Calculated properties

Formula; Symmetry; Case; Functional; Remark; Result
bixbyite In2O3; Ia-3; Ga on In's site next to a vacancy of In, charge 0, spin 1/2, on the In site with 6 O at a mean 2.19 Å and the In site with 6 O at a mean 2.19 Å, about C1 symmetry, nucleus: In with 6 O at 2.10 to 2.47 Å, 3.33 Å from the atom with the most spin; r²SCAN on HSE06 geometries; -; "¹¹⁵In nuclear quadrupole coupling constant 269 MHz; Voronoi atomic spin population ρ -0.001 electrons"
monoclinic InGaZnO4; P2/m; O_i center, Ga and Zn ordered in rows, charge +1, spin 1/2, about Cs symmetry, nucleus: In with 6 O at 2.09 to 2.27 Å, 2.99 Å from the atom with the most spin, mean of 2 alike; HSE06; the state is in doubt; "¹¹⁵In nuclear quadrupole coupling constant 189 MHz; asymmetry parameter of the electric-field-gradient (EFG) tensor 0.67; Voronoi atomic spin population ρ 0.004 electrons; s contribution to the site's PAW-sphere spin magnetisation -0.002 electrons; site-projected net spin of p character (PAW sphere) 0.001 electrons; atomic d spin population ρ_d (PAW sphere) 0.007 electrons"